Computed values

aqueous [Sb(HO2)3(OH)3]⁻, octahedral, singlet, ligand bound by 3 O, protonated at O ×3; ligand, in any protonation state: peroxide; ωB97M-V/SMD//B3LYP-D4 with no outer waters; IAO partial charge of Sb: 2.34 e; mean IAO partial charge per coordinated HO$_2$: -0.60 e; mean partial charge per coordinated hydroxide in the intrinsic atomic orbital basis: -0.51 e; IAO partial charge of the most positively charged hydrogen atom: 0.405 e